VCrMnIr (#216) by r2SCAN meta-GGA -> interband ε2 (0.5 eV) 40, interband ε2 (0.75 eV) 24, interband ε2 (1 eV) 26, interband ε2 (1.25 eV) 25, interband ε2 (1.5 eV) 23, interband ε2 (2 eV) 33
LaNi9Ge4 (#140) by r2SCAN meta-GGA -> interband ε2 (3 eV) 11, interband ε2 (5 eV) 8.5
BaRh6Bi4 (#187) by r2SCAN meta-GGA -> interband ε2 (0.5 eV) 43, interband ε2 (0.75 eV) 35, interband ε2 (1 eV) 29, interband ε2 (1.25 eV) 32, interband ε2 (1.5 eV) 26, interband ε2 (2 eV) 23
Pd8Zn2Se (P4/mmm) by r2SCAN meta-GGA -> interband ε2 (3 eV) 9.8, interband ε2 (5 eV) 4.8
ZrRhPdAl (#119) by r2SCAN meta-GGA -> interband ε2 (0.5 eV) 50, interband ε2 (0.75 eV) 28, interband ε2 (1 eV) 28, interband ε2 (1.25 eV) 27, interband ε2 (1.5 eV) 26, interband ε2 (2 eV) 22
ordered YSe0.5S0.5 (#166) by r2SCAN meta-GGA -> interband ε2 (0.5 eV) 90, interband ε2 (0.75 eV) 22, interband ε2 (1 eV) 8.9, interband ε2 (1.25 eV) 14, interband ε2 (1.5 eV) 24, interband ε2 (2 eV) 6.1
NiAu3Zn (Cmcm) by r2SCAN meta-GGA -> interband ε2 (0.5 eV) 30, interband ε2 (0.75 eV) 17, interband ε2 (1 eV) 19, interband ε2 (1.25 eV) 21, interband ε2 (1.5 eV) 19, interband ε2 (2 eV) 17
TaMo7 (Pmmm) by r2SCAN meta-GGA -> interband ε2 (3 eV) 23, interband ε2 (5 eV) 19